Within rVV10, C$_{24}$H$_{15}$F$_6$O$_8$AsS$_8$ (P$\bar{1}$, triclinic) is found to have a formation enthalpy of -0.48 eV atom⁻¹.